Calculated properties

Formula	Space group	System	Theory	Remark	Result
TmFe2Si2	I4/mmm	(101) surface, ending in half a plane of Tm over Fe	DFT-r2SCAN	-	work function 3.40 eV
C54 TiGe2	Fddd	dilute S solute	DFT-r2SCAN	it replaces Ge; with a chemical potential of 0.0 eV for the replaced atom	ΔH_sol (elemental solute reference) -0.38 eV
K3(SeO4)F	I4/mcm	F vacancy, in the growth that favours it most	r2SCAN with HSE06 band edges	further charges may be stable	formation energy for EF in the middle of the band gap -0.84 eV
Sr2(NO3)(OH)3	P-62m	Y on Sr's site	r2SCAN with HSE06 band edges	further charges may be stable	number of singly occupied orbitals in the +1 charge state 0.00; number of singly occupied orbitals in the 0 charge state 1